Computed values

| formula | symmetry | system | method | remark | result |
|---|---|---|---|---|---|
| low-cristobalite SiO2(101) (single-silanol coverage: 4.9 nm⁻²) | - | band of the O-H stretch of hydrogen-bonded OH bonded to Si and Ta (one mode per cell) at the reacting site before the step Ta-O-H* + HfCl4 → Ta-O-HfCl3* + HCl (earlier: TaCl5 binds at O-H and loses Cl as HCl, then H2O replaces the grafted group's Cl with OH, releasing HCl (four times)), 1.6 nm² surface cell | rev-vdW-DF2 | not checked against measurements | IR band intensity per simulation cell (electric field along the surface normal) 130 km/mol |
| Os2Al3 | I4/mmm | free-standing 2.12 nm thick (001) film, 15-atomic-layer slab, Al-terminated on both sides, unrelaxed spacing of 1.26 Å to the subsurface Os layer | r²SCAN | this method missed its lab check on elements' work functions | electron work function 3.23 eV |
| amorphous In-Ga-Zn-O (In:Ga:Zn = 3:1:1) | - | In atom (bonded to 5 O at 2.09 to 2.20 Å), quenched structure 6, no defects | r²SCAN | such values missed their lab check, which had only other elements; a learned potential made the glass | ¹¹⁵In NQCC (C_Q) 301 MHz; quadrupolar asymmetry 0.50 |
| hydroxylated (0001) surface of α-Al2O3 with OH coverages of 5.1 nm⁻² (terminal) and 5.1 nm⁻² (bridging) | - | surface Al atom (bonded to 3 O, and to Cl of the adsorbate; 1.7 Å below the adsorbate-free surface's top heavy atom) beside reacted SiH2Cl2 (split into ClH3OSi (with OH from the slab, with no bond to the surface) and Cl (on Al)), surface concentration Γ = 0.73 nm⁻² | r2SCAN ΔSCF on r2SCAN+rVV10 geometries | its lab check passed, but had no case like this; other products may be lower | Al 2p3/2 BE shift from the substrate signal 0.05 eV; initial-state term of ΔEB(Al 2p3/2) relative to the substrate line -0.16 eV; Al 2p3/2 final-state shift vs. the substrate line 0.21 eV |
| CH4 adsorbed on fluorinated bixbyite Y2O3(111), with 9.3 F per nm² | - | coverage 0.52 per nm², intact | rev-vdW-DF2//r2SCAN+rVV10 | not checked against measurements; one of several forms of this termination | adsorption energy, negative when adsorption is favourable -0.15 eV |
| bare anatase TiO2(101) | - | ordered monolayer of the carboxylic acid C7HF5O2 (R-COOH → RCOO* + H*, R = pentafluorophenyl, H* on a surface anion), 2.58 molecules per nm², 1 per cell | rev-vdW-DF2 | - | average number of bonds between adsorbate and surface, Nb 2 per molecule; mean d(O_mol–Ti_surf) 2.09 Å |
| the gas-phase oxidative addition CuCl + HBr → CuHBrCl | - | - | PW6B95-D3(BJ)//ωB97X-D3(BJ) | the same calculation in ωB97M-V missed its lab check on transition metals' reaction enthalpies; a species has a lower, rearranged form; a species is a high-lying triplet, not what would really form | 298 K reaction enthalpy 145.8 kJ/mol |
| isolated Bi adatom on the bare MgO(100) surface | - | - | r2SCAN+rVV10 | - | distance to the closest O atom at the energetically most favorable site 2.29 Å; Δz from the clean surface's topmost atom, at the most stable binding site 2.38 Å; atoms-in-molecules (AIM) charge at the lowest-energy site -0.18 e; unsigned Hirshfeld spin moment of the adatom in its ground-state adsorption site 0.80 Bohr magnetons |
| diffusion of subsurface S toward the Si-terminated IrSi(011) surface | - | axes b < a < c, 1.3 S atoms/nm², from its most stable site 2.15 to 4.3 Å deep to that up to 2.15 Å deep | r2SCAN+rVV10 on rescaled rev-vdW-DF2 geometries | not checked against measurements; a whole plane shifted sideways, so it may depend on the slab's size | zero-point-exclusive overall barrier height 1.58 eV |
| decomposition of surface-bound CF4 to surface-bound CF3 and fluorine adatom on Ir(100) | - | - | harmonic transition-state theory on r2SCAN+rVV10//rev-vdW-DF2 | the same calculation in rev-vdW-DF2 missed its lab check on barriers | log10 of the forward rate coefficient in s⁻¹ at 200 °C -7.1; log10 of the forward rate coefficient in s⁻¹ at 300 °C -3.5; log10 of the forward rate coefficient in s⁻¹ at 400 °C -0.9; log10(k_rev/s⁻¹) at 300 °C, per site at unit coverages -8.5; log10 of the reaction probability per gas-surface collision at 300 °C -16.2 |
| wurtzite-phase Al0.67Sc0.33N (0001) layer between two grounded Ti-terminated TiN (111) contacts | - | 8 cation planes thick, ordered alloy with zigzag chains of the rarer cation, rock-salt TiN strained to fit the film, single domain, with Si in place of all the outermost cations at its top interface, polarized away from the top interface, at the interface that the polarization points away from | r2SCAN+rVV10 | not checked against measurements; the electrode is strained by up to 5.6%; an interface reacted | height of the first electrode layer above the film's outermost cations 2.43 Å; buckling of the first electrode layer 0.24 Å; Q_Bader/A of the electrode's nearer half 10.75 e/nm²; mean QTAIM charge of the outermost N atoms in the film -1.99 e; furthest extent of the film's nitrogen beyond its last cation layer towards the electrode 1.23 Å |
| LiF surface with (100) orientation | - | ligand transfer F* + Ga(CH3)3 → CH3* + GaF(CH3)2, which hands CH3 to a top Li atom (originally bonded to 5 F), 1.18 nm² supercell | HSE06-D3(BJ)//r2SCAN+rVV10 | r2SCAN+rVV10 missed its lab check on barriers; a higher saddle may lie on the way; no saddle was found; the ligand ends on another atom | maximum energy climb along the path through desorption, from any state to a later one 3.13 eV |